Calculated properties

Crystal, Symmetry, Case, Method, Result
WVS3Se, P3m1, "+1.5% biaxial strain in the (0001) plane, other dimensions held", HSE06+D3(BJ), "density of states within about 0.2 eV of the Fermi level 0.065 states/eV per atom; spin polarisation near the Fermi level 56.71 %; largest spin moment on one atom 1.108 μB; energy relative to the unstrained cell 5.370 meV/atom; mean in-plane stress, positive in tension 3.478 GPa"
B2 PdSc, -, -, LDA, density of states within about 0.2 eV of the Fermi level 0.685 states/eV per atom; mean Fermi velocity 6.220 10⁵ m/s